[RPBE ΔSCF on r2SCAN+rVV10 geometries] pristine Co(0001), surface Co atom (bonded to 9 Co, and to Cl of the adsorbate; 0.1 Å above the adsorbate-free surface's top heavy atom; one of 7 alike) beside the adsorbed product of the step MoCl4* → MoCl3* + Cl* (earlier: MoCl5 dissociates at its bond to Cl), coverage 1.19 × 10¹⁴ cm⁻² (remark: its lab check passed, but had no case like this; the product may have lower forms; about the mean of a spin-split line): core-level Co 2p3/2 binding-energy shift (relative to the substrate's own line) = -0.21 eV